Simulation summary

Within B2GP-PLYP-D3(BJ)//ωB97X-D3(BJ), the gas-phase ion-pair formation e⁻ + SiH3(OEt) → SiH2(OEt)⁺ + H⁻ + e⁻ (remark: not checked against measurements) is found to have an Eth (thermochemical, 0 K) of 10.15 eV.

A chromium-for-gallium substitution in wurtzite gallium(III) nitride (charge +1, spin 1, about C3v symmetry, nucleus: N with 1 Cr at 1.88 Å and 3 Ga at 1.99 Å, 1.88 Å from the atom with the most spin, mean of 4 alike) was studied in DD-PBE0 on HSE06 geometries, where its ¹⁴N isotropic hyperfine coupling constant equals -4.13 MHz, its ¹⁴N anisotropic hyperfine constant b (A∥ = a + 2b) equals -0.96 MHz, its e²Qq/h (¹⁴N) equals 0.07 MHz and its Voronoi atomic spin population ρ equals -0.018 electrons.

The reaction In-O-H* + HfCl4 → In-O-HfCl3* + HCl (next cycle's ligand exchange; following O-H* + InMe3 → O-InMe2* + CH4 and then O-InMe2* + H2O → O-InMe(OH)* + CH4 and then O-InMe(OH)* + H2O → O-In(OH)2* + CH4; the grafted In is bonded to one O and one OH of the surface) on α-cristobalite SiO2(101) surface with a single-silanol density of 4.9 nm⁻² (1.63 nm² cell) was studied in transition-state theory on RPBE//r²SCAN+rVV10 (remark: r2SCAN+rVV10 missed its lab check on barriers; the products lie above the transition state), where its log10 k (s⁻¹) for barrier crossing from the adsorbed state, 100 °C equals -0.7, its log10 k (s⁻¹) for barrier crossing from the adsorbed state, 200 °C equals 2.3, its log10 k (s⁻¹) for barrier crossing from the adsorbed state, 300 °C equals 4.3 and its log10 k (s⁻¹) for barrier crossing from the adsorbed state, 400 °C equals 5.7.

Ti at the Σ3(111)[1-10] symmetric tilt CTB of fcc Rh (substituting for Rh, 1.33 solute atoms per nm²) was studied in r²SCAN + Landauer transport (remark: this method missed its lab check on pure metals' clean boundaries; may not be converged), where its solute-induced increase in specific grain boundary resistance equals 0.0716 fΩ m², its AR equals 0.145 fΩ m², its average probability of electron reflection equals 24.3 % and its Landauer conductance per unit area equals 1.675 ×10¹⁵ S/m².

Within RPBE, chlorine adatom on the clean NiAl (110) surface (coverage 1.08 per nm²) is found to have a minimum Cl-Al distance between adsorbate Cl and surface Al of 2.31 angstrom.

Within r²SCAN+rVV10, the reaction GaCl3(g) → GaCl2* + Cl* (dissociative adsorption) at the two atoms of one dimer (bare As and bare As) on clean GaAs(001)-(2×4)β2 (the dimer is a top one, 2.55 nm² cell) is found to have a d(Ga-As) of the new bond, product of 2.50 angstrom and a d(Cl-As) of the new bond, product of 2.24 angstrom.

In experiments on BN (cubic, F-43m), the defect level below the conduction band is 0.32 eV (single crystal, for S, donor, activation energy). S on N's site in h-BN (P63/mmc) was studied in r²SCAN+rVV10 with HSE06 band edges (remark: the host's gap may be too narrow; this method missed its lab check), where its (+/0) donor level above the valence band equals 3.89 eV, its (+/0) donor level below the conduction band equals 1.62 eV, its (0/−) acceptor level above the valence band equals 4.40 eV and its (0/−) acceptor level below the conduction band equals 1.11 eV.

Within PBEsol, O_i at the Σ3 (111)[1-10] STGB in CsCl-type IrAl (one solute atom per 0.62 nm²) (remark: not checked against measurements; the fracture surfaces are metastable) is found to have a Rice-Wang ΔW_sep per solute, most favorable free-surface site on either side of the fracture (< 0 embrittling) of -1.00 eV.

A silver-for-zinc substitution in wurtzite zinc(II) oxide (P6_3mc, hexagonal) was studied in r²SCAN with HSE06 band edges (remark: a further charge may be stable; this method missed its lab check), where its maximum stable charge state equals 0.00 e and its lower limit of the stable charge states equals -1 e.

chlorine substituting for oxygen in amorphous indium gallium zinc oxide (In:Ga:Zn = 1:3:6) was studied in HISS (remark: a learned potential made the glass; not checked against measurements; some of its traps are shallow in r2SCAN, and may ionise in a larger cell), where its SD of the (+1/-1) CTL over sites equals 0.46 eV.

free-standing pristine monolayer 1H-MoS2 (in a periodic sheet of 81 atoms) was studied in HSE06-D3(BJ) on r²SCAN+rVV10 geometries, where its theoretical gap between the filled and empty levels at Γ equals 2.17 eV.

the reaction Cu(acac)2* → Cu(acac)* + acac* on Al-terminated θ-CuAl2(001) precovered with 1.6 CH3CH(CH2)CH3 per nm² (1.83 nm² cell, acac: acetylacetonate) was studied in RPBE//rev-vdW-DF2 (remark: a bond is so stretched that an adsorbate may be little more than its pieces; the layer rearranges into a lower form than its reference; a pose with a barely broken bond is lower; an adsorbed state may be short-lived; it may split as it lands; the surface itself rearranges; counts from the reactant's rearranged layer; no saddle, as the path falls straight to the products), where its proposed-path barrier height above the adsorbed initial state equals 0.16 eV.